compound	symmetry	case	theory	magnetic moment [μ_B/atom]
Bi2RuFeO6	C2/m	at 4.5 GPa	AM05	0.42
tetragonal Fe4AsPCl2	P4mm, #99	opposite spins on successive (100) layers	PBE+D3(BJ)	0.09
NiCrO4	Cmcm	-	r2SCAN	0.33
trigonal VW2MoSe8	P3m1, #156	-	LDA	0.01